DFT results

gamma-gallium(1 1 1) | DFT-r2SCAN | surface energy 0.59 J/m2 [measured: Ga (Cmce): mean surface energy 0.77 J/m² (293 K)]
CrIr3 (space group Pm-3m), (111) surface, no spin | DFT-PBE | surface energy 2.38 J/m2
LaYIr2(0 0 1) (space group Pmmn) | DFT-PBE | surface energy 0.62 J/m2
nickel disulfide(1 0 2) (space group C2/c), nonmagnetic calculation | r2SCAN+rVV10 | surface energy 0.72 J/m2
CsLaSeS (space group P3m1), (0001) surface | r2SCAN+rVV10 | surface energy 0.50 J/m2
BaTh3Au2Ge4(0001) (space group R-3m) | DFT-r2SCAN | surface energy 0.90 J/m2
TiPtAu (space group P4/nmm), (001) surface | DFT-r2SCAN | surface energy 1.69 J/m2
Pt2Ga3 (space group P-3m1), (01-11) surface | r2SCAN+rVV10 | surface energy 1.11 J/m2
BaIr2P2(0 0 1) (space group I4/mmm), differently terminated | DFT-r2SCAN | surface energy 0.81 J/m2
SrRu3C (space group Pm-3m), (110) surface | DFT-r2SCAN | surface energy 1.09 J/m2
Mg4PdPt4 (space group I4/mmm), (001) surface | DFT-r2SCAN | surface energy 1.55 J/m2
Heusler Pd2ZrAl(3 3 1) | DFT-r2SCAN | surface energy 1.71 J/m2
B2 LuIr(2 1 1) | DFT-r2SCAN | surface energy 1.99 J/m2
Al (space group Fm-3m), (100) surface | DFT-PBE | surface energy 0.94 J/m2 [measured: Al (Fm-3m): mean surface energy 1.08 J/m² (solid at melting point)]
Mo5SiSb2(1 0 0) (space group I4/mcm) | DFT-r2SCAN | surface energy 1.34 J/m2
AuTh2N2 (space group I4/mmm), (001) surface | DFT-r2SCAN | surface energy 0.87 J/m2
ScRuGe (space group P-62m), (0001) surface | DFT-r2SCAN | surface energy 2.00 J/m2
CaZnSi(0001) (space group P6_3/mmc) | DFT-r2SCAN | surface energy 1.04 J/m2
AcAlN2 (space group P4/nmm), (001) surface | r2SCAN+rVV10 | surface energy 1.24 J/m2
PbCdBr3 (space group R-3), (10-14) surface | r2SCAN+rVV10 (remark: perhaps lowered by a distortion) | surface energy 0.11 J/m2
RbPd5(11-20) (space group P6/mmm) | DFT-PBE | surface energy 0.79 J/m2
LiPt(10-10) (space group P-6m2) | DFT-PBE | surface energy 1.29 J/m2
Zn4P6N12S(2 1 1) (space group I-43m) | DFT-r2SCAN (remark: may be polar) | surface energy 2.14 J/m2
rock salt vanadium monohydride(2 1 0) | DFT-r2SCAN | surface energy 1.69 J/m2
beta-lead(IV) oxide(1 0 0) | r2SCAN+rVV10 | surface energy 1.16 J/m2
YAgSn (space group P63mc), (10-11) surface | DFT-r2SCAN | surface energy 1.33 J/m2
YbGeTe2(2 1 0) (space group Fd-3m) | r2SCAN+rVV10 (remark: perhaps lowered by a distortion) | surface energy 0.68 J/m2
TmAuSi(10-12) (space group P-6m2) | DFT-r2SCAN | surface energy 1.23 J/m2
β-tantalum oxynitride(1 1 -1) | DFT-r2SCAN | surface energy 1.44 J/m2
LiPtInSn(3 1 1) (space group F-43m) | r2SCAN+rVV10 | surface energy 0.52 J/m2
La3Mg3Ni2Au(1 1 0) (space group Pnma), nonmagnetic calculation | DFT-r2SCAN | surface energy 0.93 J/m2
Cs2Li5Pt10 (space group Amm2), (100) surface, another cut | DFT-r2SCAN | surface energy 0.70 J/m2